DFT results

bixbyite In2O3 (Ia-3), Cr on In's site, C2-symmetric In site, neutral, 3 unpaired electrons, 1e20 defects/cm³ by PBEsol (partly with r2SCAN force constants) + T-matrix and Boltzmann transport (remark: the same calculation in r2SCAN missed its lab check; leaves out scattering by the defect's spin or reorientation; sensitive to a small gap between the defect's levels) → k_L (T = 300 K, boundary scattering length 20 nm) 3.46 W m-1 K-1, k_L (T = 300 K, boundary scattering length 100 nm) 5.78 W m-1 K-1, k_L (T = 300 K, boundary scattering length 1000 nm) 9.75 W m-1 K-1
β-Ga2O3 (C2/m, #12), selenium substitutional on oxygen (SeO), 3-coordinated O site (2 octahedral Ga neighbours), q = +2, off-center Se, phonon–free-carrier scattering excluded, averaged over directions by PBEsol (partly with r2SCAN force constants) + T-matrix and Boltzmann transport (remark: the same calculation in r2SCAN missed its lab check on dopants that give free carriers; the defect's scattering is probably a little low) → κ_ph (T = 300 K, n_def = 1 × 10¹⁷ cm⁻³) 17.0 W m-1 K-1, lattice component of the thermal conductivity at 300 K with 1 × 10¹⁸ defects per cm³ 16.9 W m-1 K-1, phononic thermal conductivity at 300 K with 1 × 10¹⁹ defects per cubic centimetre 16.1 W m-1 K-1, lattice contribution to the thermal conductivity at 300 K with 1 × 10²⁰ defects per cm³ 11.8 W m-1 K-1, κ_ph (T = 300 K, n_def = 1 × 10²¹ cm⁻³) 5.55 W m-1 K-1